{"compound": "La₃IrPd₂Sn₃", "space_group": "P-62m, #189", "method": "r²SCAN", "lattice parameter a [angstrom]": 7.668, "c [angstrom]": 4.194}
{"compound": "Cd₄Zn₃Te₇", "space_group": "R3m, #160", "system": "In(Cd) (site 1 of 4), substitution level 1/12", "method": "r²SCAN", "lattice parameter a [angstrom]": 4.494, "c [angstrom]": 78.25, "average distance from the dopant site to its 4 nearest neighbors [angstrom]": 2.912, "change in cell volume per atom [%]": 0.830}
{"compound": "zirconium monosulfide", "space_group": "P4/nmm, #129", "method": "r²SCAN", "lattice parameter a [angstrom]": 3.600, "c [angstrom]": 5.554, "experimental value": "a = 3.55, c = 6.31 Å (tetragonal)"}
{"compound": "Ga2Al2As3Sb", "space_group": "P3m1", "method": "r²SCAN", "lattice parameter a [angstrom]": 4.085, "c [angstrom]": 13.45}
{"compound": "Mn₂Fe₃Ni₃", "space_group": "P4mm, #99", "system": "Cu(Ni) (next to 4 Fe, 4 Mn and 4 Ni), substitution level 1/12", "method": "GGA-PBEsol", "remark": "doubtful", "lattice parameter a [angstrom]": 3.492, "c [angstrom]": 6.991, "average distance from the dopant site to its 12 nearest neighbors [angstrom]": 2.494, "change in cell volume per atom [%]": 0.516}
{"compound": "L12 VPd₃", "method": "GGA-PBEsol", "lattice parameter a [angstrom]": 3.837}
{"compound": "Co₅Pd", "space_group": "P-3m1, #164", "method": "r²SCAN", "lattice parameter a [angstrom]": 2.551, "c [angstrom]": 12.39, "crystal density [g cm⁻³]": 9.542, "average nearest-neighbor distance [angstrom]": 2.479, "shortest interatomic distance d_min [angstrom]": 2.457}
{"compound": "cadmium(II) iodide", "system": "Br(I) in a sheet, substitution level 1/24", "method": "r²SCAN", "lattice parameter a [angstrom]": 4.276, "thickness between the outermost atoms [angstrom]": 3.486, "average distance from the dopant site to its 3 nearest neighbors [angstrom]": 2.842, "areal strain based on area per atom [%]": -0.529}